a-SiO2 (4.1 OH/nm²), HfCl4 adsorbed on a full inhibitor layer of (3-aminopropyl)triethoxysilane (bound by APTES + H* → SiC7H18NO2* + C2H6O; 1.4 per nm²), less one molecule per cell,, 1.45 nm² supercell / optB88-vdW//r2SCAN+rVV10 (remark: not checked against measurements; one patch of a glass that a learned potential made; the slab has a lower form) / non-dissociative adsorption energy (negative if bound): -1.74 eV
InGaZnO4 in the amorphous phase, O atom (neighbours Ga at 1.86 Å (which has 4 O), Ga at 1.87 Å (4 O), Ga at 2.05 Å (5 O), Zn at 2.17 Å (4 O)), non-defective cell, melt-quench realization 7 / r2SCAN meta-GGA (remark: not checked against measurements; a learned potential made the glass) / initial-state O 1s binding energy relative to the average for oxygen in the defect-free film: 0.61 eV